DFT results

Compound & Symmetry & Theory & Result \\
\hline
Na1 O8 P2 Pu1 & C2/m & r2SCAN+U & calculated least direct gap 0.97 eV; calculated band gap with spin-orbit coupling 0.95 eV \\
Ca$_5$CuO$_6$ & No. 12 & r2SCAN & hole mass (at 14° from the normal to the ab plane) 7.0 m_e; hole mass (along b) 8.7 m_e \\
Pd9Ga2Te & P4/mmm & r2SCAN & plasma frequency 2.55 eV; rms Fermi velocity 2.41 ×10⁵ m/s; resistivity times mean free path 21.0 ×10⁻¹⁶ Ω m²; lowest plasma frequency 2.42 eV; highest plasma frequency 2.61 eV; resistivity times mean free path along best axis 20.1 ×10⁻¹⁶ Ω m² \\
Ba$_2$AuGe$_3$ & No. 69 & r2SCAN & volume 28 Å³/atom \\
Y$_6$C$_2$PTe$_3$ & No. 12 & r2SCAN & shear modulus 57.5 GPa; Young's modulus 141 GPa; Poisson ratio 0.22; density 5.70 g/cm³; hydrostatic bulk modulus 85.3 GPa; universal anisotropy index 0.20 \\
K$_2$VBr$_2$Cl$_4$ & No. 87 & HSE06 & calculated least direct gap 2.15 eV \\
MnSb$_4$Se$_7$ & No. 12 & r2SCAN+rVV10 & electron density of states mass 0.19 m_e; effective density of conduction states at 300 K 2.1e+18 per cm³; distance to the next conduction band of its spin 0.30 eV; hole mass 0.77 m_e; hole density of states mass 2.4 m_e; effective density of valence states at 300 K 9.2e+19 per cm³ \\
Eu3Al2As4 & C2/c & r2SCAN+rVV10 & electrons per atom (filled shells, Eu 5d) 1.4; electrons per atom (filled shells, Eu 4f) 6.9; band centre from the Fermi level (filled shells, Eu 4f) -0.39 eV; electrons per atom (filled shells, Al 3p) 1.8; electrons per atom (filled shells, As 4s) 1.4; band centre from the Fermi level (filled shells, As 4s) -11.51 eV \\
CsAuPSeS$_2$ & No. 12 & r2SCAN+rVV10 & mean Bader basin volume (Cs) 35.6 Å³; mean Bader basin volume (Au) 29.4 Å³; mean Bader basin volume (P) 12.7 Å³; mean Bader basin volume (Se) 36.4 Å³; mean Bader basin volume (S) 26.5 Å³ \\
Pd$_9$Sn$_2$Sb & No. 123 & r2SCAN & states at the Fermi level 0.30 per eV per atom \\
UHfN2 & R-3m & r2SCAN & width of hyperbolic range 0.00 eV; mean interband ε2 from 800 to 2500 nm 34 \\
AuS & No. 12 & r2SCAN+rVV10 shifted to the HSE06 gap & refractive index at 589 nm (at 25° from a) 2.95; refractive index at 589 nm (at 39° from c) 4.70; refractive index at 589 nm (along b) 5.22 \\
C26H40FeN2O2 & P-1 & r2SCAN+rVV10 & mean Bader charge (N) -1.29 e; mean Bader charge (H) 0.03 e; mean Bader charge (Fe) 0.82 e; mean Bader charge (C) 0.12 e; mean Bader charge (O) -1.25 e \\
BaIn$_7$ & No. 123 & r2SCAN & mean Bader basin volume (Ba) 30.9 Å³; mean Bader basin volume (In) 29.6 Å³ \\
VCo3Zn2 & Cmmm & r2SCAN & states at the Fermi level per eV per atom of its element (V 3d) 0.42; states at the Fermi level per eV per atom of its element (Co 3d) 0.39; states at the Fermi level per eV per atom of its element (Zn 3d) 0.017 \\
C$_{13}$H$_{14}$N$_2$O$_6$ & No. 1 & r2SCAN+rVV10 shifted to the HSE06 gap & refractive index at 589 nm (at 58° from a) 1.58; refractive index at 589 nm (at 36° from b) 1.88; refractive index at 589 nm (at 32° from a) 2.85 \\
Sr$_2$Ag$_2$Sn & No. 127 & r2SCAN & mean Bader basin volume (Sr) 20.4 Å³; mean Bader basin volume (Ag) 30.1 Å³; mean Bader basin volume (Sn) 41.0 Å³ \\
Ag$_3$RhF$_8$ & No. 21 & r2SCAN & mean Bader charge (Ag) 1.06 e; mean Bader charge (Rh) 1.82 e; mean Bader charge (F) -0.62 e \\
GaCr$_3$Se$_6$ & No. 156 & r2SCAN & formation energy -0.8 eV/atom \\
Ba$_2$YOsO$_6$ & No. 225 & r2SCAN & field gradient Vzz (O) 4.93 ×10²¹ V/m²; field gradient's asymmetry (O) 0.05; quadrupole coupling size (O) 3.05 MHz; highest NQR line (O) 0.916 MHz \\
C9H20O4S2 & P-1 & r2SCAN with spin–orbit coupling & valence spin splitting 0.00 meV; valence spin splitting coefficient α 0.00 eV Å; conduction spin splitting 0.00 meV; conduction spin splitting coefficient α 0.00 eV Å \\
BaCu(SO4)2 & P-1 & r2SCAN & shear modulus 30.5 GPa; Young's modulus 77.5 GPa; Poisson ratio 0.27; density 4.26 g/cm³; hydrostatic bulk modulus 51.2 GPa; universal anisotropy index 1.2 \\
C15H10N4O2 & P-1 & r2SCAN+rVV10 shifted to the HSE06 gap & onset of direct absorption at 1 per μm 3.77 eV; calculated onset above band gap 0.01 eV; onset of direct absorption at 10 per μm 3.97 eV; direct absorption at 589 nm 0.00 per μm; efficiency of an ideal solar cell 0.5 μm thick by direct absorption 0.3 % \\
Na$_2$PdC$_2$ & No. 164 & r2SCAN & bulk modulus 50 GPa \\
WZn$_7$ & No. 225 & r2SCAN & bulk modulus 124 GPa \\
TlAgF$_4$ & No. 65 & r2SCAN & electrons per atom (filled shells, Tl 6s) 0.7; band centre from the valence band top (filled shells, Tl 6s) -6.75 eV; electrons per atom (filled shells, Tl 6p) 0.5; band centre from the valence band top (filled shells, Tl 6p) -4.84 eV; electrons per atom (filled shells, Ag 4d) 9.9; band centre from the valence band top (filled shells, Ag 4d) -0.81 eV \\
Ba$_2$HoPaSb$_4$ & No. 10 & r2SCAN+rVV10 & distance to the next valence band 0.03 eV \\
YHfPd2 & P4/mmm & r2SCAN & resistivity times mean free path along worst axis 14.3 ×10⁻¹⁶ Ω m² \\
YbFe4P12 & Im-3 & r2SCAN & colour CIELAB (L*) 73; colour CIELAB (a*) -2; colour CIELAB (b*) -1; colour CIELAB (C*) 2 \\
CaBiS$_2$F & No. 129 & r2SCAN+rVV10 shifted to the HSE06 gap & refractive index at 589 nm (across c) 4.28; refractive index at 589 nm (along c) 2.80 \\
YNi2Sb2 & P4/nmm & r2SCAN & unscreened plasma energy of free electrons 3.92 eV; least unscreened plasma energy over polarisations 3.55 eV; lowest plasmon 16.17 eV; sunlight absorbed by an opaque piece 44 %; daylight through a 10 nm film 26 %; width of hyperbolic range 0.00 eV \\
LaAcRh$_4$ & No. 216 & r2SCAN & states at Fermi level with spin-orbit coupling 0.43 per eV per atom \\